First-principles data

- La<sub>3</sub>BiTe<sub>2</sub> (lanthanum bismuth telluride) in Cmmm, No. 65: r2SCAN+rVV10 DOS at E<sub>F</sub> with SOC 0.52 per eV per atom
- La-Ir compound La<sub>2</sub>Ir<sub>7</sub> in R-3m, No. 166: r2SCAN meta-GGA DOS at E<sub>F</sub> with SOC 0.97 per eV per atom, binding energy per atom relative to free atoms (SOC included) 6.33 eV/atom
- W-Ga compound W<sub>2</sub>Ga<sub>5</sub> in P4/mbm, No. 127: r2SCAN meta-GGA DOS at E<sub>F</sub> with SOC 0.42 per eV per atom
- Pd-Pt-Bi compound Pd<sub>7</sub>Pt<sub>2</sub>Bi<sub>2</sub> in Imm2, No. 44: r2SCAN meta-GGA DOS at E<sub>F</sub> with SOC 0.72 per eV per atom
- Fr3Mn2Cl8 in C2/m: r2SCAN+U+rVV10 DOS at E<sub>F</sub> with SOC 0.46 per eV per atom
- La-Ir compound LaIr in Pnma, No. 62: r2SCAN meta-GGA DOS at E<sub>F</sub> with SOC 0.32 per eV per atom, binding energy per atom relative to free atoms (SOC included) 5.80 eV/atom
- BaCaPtSi<sub>3</sub> (barium calcium platinum silicide) in Fmmm, No. 69: r2SCAN meta-GGA DOS at E<sub>F</sub> with SOC 0.41 per eV per atom
- Ca-La-Pt compound Ca<sub>2</sub>LaPt<sub>2</sub> in P2<sub>1</sub>/m, No. 11: r2SCAN meta-GGA DOS at E<sub>F</sub> with SOC 0.49 per eV per atom, binding energy per atom relative to free atoms (SOC included) 4.60 eV/atom